- rhombohedral C1 In1 Sc2 [R-3m, #166], Sn-on-In substitution, substituted fraction x = 1/7: DFT-LDA DOS near EF (about ±0.4 eV) 0.552 states/eV per atom
- monoclinic Mo8 Pt3 W1 [P2/m, #10], neutral Pt-on-Mo antisite defect (site 5 of 5), simulation box of 24 atoms: HSE03 DOS near EF (about ±0.4 eV) 0.649 states/eV per atom
- orthorhombic Nb1 Rb3 Se3 Te1 [Cmc2_1, #36]: r²SCAN average volume per atom 38.4 Å³ per atom
- monoclinic Al1 Ga1 Se3 [C2/m, #12], nanosheet, 1-layer-thick film: rev-vdW-DF2 conduction-band effective mass 0.24 m_e
- Hf3PdNiAuAl3 [P3], neutral Hf vacancy, 27-atom cell, from the pure elements: GGA-PBEsol E_f 2.86 eV
- monoclinic Ca2 Fe1 N2 (001) surface [C2/m, #12], 5.6 Å thick film: r²SCAN (remark: not the ground state) net magnetic moment μ 0.60 μB per atom
- orthorhombic-II HfO2, As-on-O substitution (3-fold site), substituted fraction x = 1/16: HSE a 5.714 Å, b-axis length 3.354 Å, lattice constant c 6.596 Å, mean dopant-site bond length (CN = 3) 2.542 Å, relative change in volume per atom 6.458 %
- CoNi4Cu2 [C2/m]: GGA-PBEsol average bond length from Co to its 12 closest atoms 2.458 Å, average bond length from Ni to its 12 closest atoms 2.465 Å
- tetragonal As3 Ga4 P1 [P-4m2, #115], Te-on-P substitution, substituted fraction x = 1/4: r²SCAN a 4.023 Å, lattice constant c 11.30 Å, mean dopant-site bond length (CN = 4) 2.692 Å, relative change in volume per atom 3.490 %
- monoclinic Co2 Pt1 (100) surface [C2/m, #12], 15.4 Å thick film: HSE net magnetic moment μ 1.55 μB per atom
- trigonal Be4 Cd1 Te8 Zn3 [P3m1, #156], neutral Be vacancy (site 1 of 4), 48-atom host supercell, chemical potentials taken from the elemental phases: GGA-PBEsol (remark: doubtful) E_f 1.77 eV
- tetragonal Al4 Co5 W1 [P4/mmm, #123]: GGA-PBEsol average volume per atom 11.5 Å³ per atom
- orthorhombic Au1 In1 Te2 [Pccm, #49], nanosheet, 1-layer-thick film: HSE06+D3 electron affinity χ 3.64 eV
- tetragonal As1 Cl1 Nb1 O5 Rb1 (100) surface [P4/nmm, #129], 10.0 Å thick film: HSE03 electron affinity χ 3.66 eV
- TaMoS4 [Pmma], sheet, 1 layer: r²SCAN DOS near EF (about ±0.2 eV) 0.395 states/eV per atom
- Cu3Au-type TiIr3 (111) surface, 8.9 Å thick film: r²SCAN work function Φ 5.03 eV
- rhombohedral Ag1 Au4 Ga2 La1 [R-3m, #166]: r2SCAN+D4 DOS near EF (about ±0.2 eV) 0.330 states/eV per atom
- Ti6Ir7Al16 [Fm-3m]: PET-OMat-S (machine-learned potential) heat of formation -0.77 eV/atom
- monoclinic Ag5 Ga4 Zn2 (100) surface [C2/m, #12], 9.2 Å thick film: GGA-PBEsol surface formation energy 1.13 J/m²
- tetragonal Ge2 Ni2 Yb1 [I4/mmm, #139]: AM05 DOS near EF (about ±0.4 eV) 0.639 states/eV per atom
- triclinic LiC2HO2 [P-1, #2]: HSE calculated Eg 4.59 eV
- hexagonal Ir6 Nb1 W1 [P-6m2, #187]: r²SCAN a 5.527 Å, lattice constant c 4.421 Å
- ZrScAl6 [Fm-3m]: r²SCAN ρ_calc 3.632 g/cm3, mean distance to the closest neighbouring atom 2.888 Å, a 8.169 Å, average bond length from Sc to its 12 closest atoms 2.888 Å, average bond length from Zr to its 12 closest atoms 2.888 Å
- VHg2Ga [P4/mmm]: PBEsol+DMFT largest local d moment surviving at long times in the paramagnet 2.595 Bohr magnetons, largest instantaneous d-shell magnetic moment 3.084 Bohr magnetons
- Ir2Zn2B [P4/mbm], neutral Zn vacancy, 40-atom cell, from the pure elements: GGA-PBEsol E_f 1.35 eV
- tetragonal Ge2 Hf1 Ta2 [P4/mbm, #127], Sb-on-Ge substitution, substituted fraction x = 1/12: GGA-PBEsol substitution energy E_sub 1.73 eV
- tetragonal Li1 Lu1 S2 [I4_1/amd, #141]: N12 calculated Eg 2.22 eV
- rhombohedral Au3 In3 Sb1 [R-3, #148]: MACE-MPA-0 (machine-learned potential) bulk modulus B0 49 GPa
- rhombohedral Mg1 Mn1 O6 Sc2 (11-20) surface [R-3, #148], 10.5 Å thick film: r²SCAN surface formation energy 1.44 J/m²
- tetragonal Br2 Cs1 F2 Rb1 [I4mm, #107]: HSEsol+SOC calculated direct band gap 3.632 eV, mh* (harmonic average over directions) 2.800 m_e
- tetragonal Ge4 Ni3 Pt1 Sr2 [P-4m2, #115], neutral Ge vacancy (site 2 of 3), simulation box of 30 atoms: GGA-PBEsol DOS near EF (about ±0.4 eV) 0.640 states/eV per atom
- tetragonal C1 N4 V1 Zr4 [I4mm, #107]: r²SCAN a 3.238 Å, lattice constant c 22.61 Å, ρ_calc 6.778 g/cm3, mean distance to the closest neighbouring atom 2.203 Å, min. internuclear distance 2.097 Å